Computed values

L12 Pd3Ti, -0.75% biaxial strain in the (111) plane by r²SCAN (remark: without LO-TO splitting) => top optical phonon 226 cm⁻¹
GaNiTi in P-62m, +0.5% biaxial strain in the (10-10) plane by r²SCAN (remark: without LO-TO splitting) => top optical phonon 272 cm⁻¹
Ga3Co2Fe in P4/mmm by PBEsol (remark: without LO-TO splitting) => top optical phonon 282 cm⁻¹
LiKO in F-43m by SOGGA (remark: without LO-TO splitting) => top optical phonon 310 cm⁻¹
Tl2MgSeSTe2 in P1 by r²SCAN (remark: without LO-TO splitting) => top optical phonon 318 cm⁻¹
Cu3TlO2 in P-3m1 by MACE-MPA-0 (machine-learned potential) (remark: without LO-TO splitting) => top optical phonon 556 cm⁻¹
CaTl2Br4 in C2/m by SevenNet-l3i5 (machine-learned potential) (remark: without LO-TO splitting) => top optical phonon 178 cm⁻¹
ZnCu2GeS2Se2 in Fmm2 by PBEsol (remark: without LO-TO splitting) => top optical phonon 331 cm⁻¹
CdHgZnS3 in Pmm2 by r²SCAN (remark: without LO-TO splitting) => top optical phonon 315 cm⁻¹
IrZn3 in I4/mmm by r²SCAN (remark: without LO-TO splitting) => top optical phonon 206 cm⁻¹
YCoBN in P4/nmm by PBEsol (remark: without LO-TO splitting) => top optical phonon 916 cm⁻¹
InScN2 in R3m by r²SCAN (remark: without LO-TO splitting) => top optical phonon 644 cm⁻¹